Calculated properties

Crystal & Space group & Theory & Lattice thermal conductivity in HSE06 at 300 K in the best direction [W/(m K)] \\
\hline
TlBaLaSi3O9 & Cc & HSE & 0.91 \\